First-principles data

formula	symmetry	system	method	result	measured
CdZnS₂	R3m, No. 160	(112̄0) facet, 4.0 Å thick	PET-OMat-S (machine-learned potential)	surface energy 0.26 J/m2	-
AlP₃O₉	Cc, No. 9	-	MACE-MPA-0 (machine-learned potential)	formation energy -2.52 eV/atom	-
hessite (Ag₂Te)	-	P_Te center, 1 out of 8	GGA-PBEsol	lattice constant a 7.737 Å; lattice constant b 4.442 Å; lattice constant c 8.841 Å; mean distance from the doped site to its 8 nearest neighbours 2.677 Å; change in volume per atom -1.753 %	-
PtS₂	P3̄m1, No. 164	2D form, layer count 1	LDA	mean electron effective mass 0.36 m_e	-
beta-Si3N4	P63/m	-	LDA	theoretical band gap 3.99 eV	Si3N4 (amorphous): band gap 5.0 eV (298 K)
HfTiTe₄	P3̄m1, No. 164	Oᵢ⁰ center, 24 atoms per supercell	GGA-PBEsol	density of states within about 0.4 eV of the Fermi level 0.366 states/eV per atom	-
Cu₂ZrWO₆	R3̄, No. 148	-	GGA-PBEsol	volume 11.1 Å³/atom	-
Ba₄SrCdO₆	Pmmm, No. 47	-	GGA-PBEsol	mean distance from Ba to its 6 nearest neighbours 2.699 Å	-